Simulation summary

formula, symmetry, case, method, remark, result
V_P near the interface of an Al2O3 layer on the In-terminated InP(001) surface, -, "4.9 Å into the InP from interface 2, the lower cation-terminated (001) face of InP against Al2O3, at a site bonded to 4 In", r²SCAN, one site in one model; the same calculation in HSE06 missed its lab check, "trap energy E_T − E_V for the +3/+1 transition, with respect to the InP valence band 0.01 eV; trap energy E_T − E_V for the +1/-1 transition, with respect to the InP valence band 0.74 eV"
alpha-GeSe, Pnma, Sc on Ge's site, DD-RSH-CAM, -, "d_NN(Sc–Se) at q = +1 2.67 Å; Sc off-site displacement, q = +1 0.41 Å; d_NN(Sc–Se) at q = 0 2.66 Å; Sc off-site displacement, q = 0 0.43 Å; d_NN(Sc–Se) at q = -1 2.61 Å; Sc off-site displacement, q = -1 0.46 Å"
rhombohedral LAO, #167, "missing O atom, spin state with total moment 1 μB for defect charge +1 and 0 μB for defect charge 0", HISS, such values missed their lab check, "vertical emission energy for radiative electron capture at charge state +1 0.50 eV; vertical photoionization energy for electron emission from charge state 0 2.70 eV; E_em for hole capture at q = 0 (vertical, if radiative) 3.46 eV; vertical photoionisation energy for hole release from charge state +1 5.66 eV"
hydroxylated m-ZrO2(-111) slab with 4.5 bridge-bonded OH per nm² of surface, -, "Ga atom (bonded to 3 C, and to O of the surface) of intact adsorbed GaMe3, θ = 0.75 nm⁻²", HSE06 ΔSCF on r2SCAN+rVV10 geometries, not checked against measurements; a bond of the surface opens, XPS shift ΔE_B of Ga 2p3/2 relative to Ga with 3 C neighbours in trimethylgallium vapour -2.47 eV